Computed values

With r2SCAN on HSE06 geometries, we obtain for a Mg–F defect pair (Mg_Si–F_i) in α-quartz silica (P3221) (charge -2, spin 1/2, about C1 symmetry, nucleus: O with 2 Si at 1.59 to 1.69 Å, 2.34 Å from the atom with the most spin) a quadrupole coupling eQVzz/h of ¹⁷O of -4.36 MHz and a net spin on the atom (in its Voronoi cell) of 0.063 electrons.

With rev-vdW-DF2, we obtain for surface scission of the Al–N(CH3)2 bond, Al(N(CH3)2)* → Al* + N(CH3)2*, on RhAl(110) with mixed Al/Rh termination (remark: this method puts whole depositions too far uphill) a reaction energy (each species adsorbed separately) of 0.80 eV.

With r2SCAN on r2SCAN+rVV10 geometries, we obtain for Y dopant on the Al sublattice at the (21-30)-plane 180° domain wall in wurtzite AlN (inversion domain boundary (IDB*) stepping via migration of its kinks, kink spacing 2½ cells, +2% biaxial strain normal to the polar axis, q = 0, 82 Å² of wall per defect) (remark: not checked against measurements) a binding energy to the wall (positive if they attract) of 0.139 eV and a size of its energy difference between the two domains of 0.000 eV.

Calculations on a full inhibitor layer of butyl(dimethylamino)dimethylsilane (bound by SiMe2(nBu)(NMe2) + H* → SiC6H15* + C2H7N) on non-crystalline HfO2 with 6.7 surface OH groups per square nanometer (surface cell area 1.19 nm², 2.5 molecules nm⁻²) with ωB97M-V//r2SCAN+rVV10 (remark: r2SCAN+rVV10 missed its lab check on layers' densities and losses; one patch of a glass that a learned potential made) yield a mean reaction energy per molecule of -1.27 eV and a reaction energy of putting back the most weakly held molecule of -1.07 eV.

With r2SCAN+rVV10, we obtain for (1-ethyl-1,4-cyclohexadiene)(ethylbenzene)ruthenium adsorbed on bare W(110) (1.13 nm² cell) (remark: crowded by its periodic images; the adsorbed molecule has a nearly broken bond) a molecular adsorption energy (negative if bound) of -5.63 eV.

Calculations on gaseous BH2(NMe3) (name: dihydrido(trimethylamine)boron) with ωB97M-V//ωB97X-D3(BJ) yield a change in the cation's energy on relaxing from the neutral's geometry of -0.61 eV.

With r2SCAN+rVV10//rev-vdW-DF2, we obtain for the reaction NH3* → NH2* + H* on Ru(0001) precovered with 2.0 CH2CHCHCH2 per nm² (1.02 nm² cell) (remark: not checked against measurements) a reaction energy (each species adsorbed separately) of -0.45 eV.

With HSE06, we obtain for interstitial hydrogen near the interfaces of SiO2 on the polar basal faces of 4H-SiC (0.3 Å into the amorphous SiO2 from interface 2, the C face, (000-1), of 4H-SiC against SiO2, bonded to 1 C + 1 Si at charge +1, bonded to 1 Si at charge -1) (remark: one site in one model; shallow levels aren't counted; its depth differs with its charge) a stable charge with the Fermi level at the VBM of 4H-SiC of 1 e and a stable charge with the Fermi level at the CBM of 4H-SiC of -1 e.

Calculations on the gas-phase reaction MoOCl4 + SiH(OSiH3)3 → MoH(O)Cl3 + SiCl(OSiH3)3 (second reactant: a molecular model of a hydride; surface modeled: silica) with PW6B95-D3(BJ)//ωB97X-D3(BJ) (remark: not checked against measurements) yield a reaction enthalpy at 298 K of -46.1 kJ/mol.

Calculations on interstitial H in amorphous InGaZnO4 of low density (4.75 g/cm³) (charge +1, as a hydroxyl whose O is bonded to Zn at 2.05 Å, Zn at 2.24 Å, In at 2.26 Å, with the next O 2.66 Å from H) with r2SCAN (remark: a learned potential made the glass; this method's wavenumbers just missed their lab check) yield a harmonic O-H stretch wavenumber of 3753 cm-1, a O-H bond length of 0.967 Å and a Bader charge of H of 0.58 e.

With rev-vdW-DF2, we obtain for SiF2I2* ⟶ SiF2I* + I* at the Ni-terminated (100) facet of δ-phase Ni2Si (lattice constants b < a < c) a Si-I distance in the transition state (breaking bond) of 2.49 Å, a magnitude of the transition state's imaginary frequency (rigid slab) of 72 cm-1, a net Bader charge on the adsorbate in the transition state of 0.04 e and a zero-point correction to the forward barrier of -0.01 eV.

With B2GP-PLYP-D3(BJ)//ωB97X-D3(BJ), we obtain for the reaction MoF4(NH2)(g) + e⁻ → MoF3(NH2)⁺(g) + F(g) + 2e⁻ (remark: not checked against measurements) a thermochemical threshold energy at 0 K of 12.74 eV.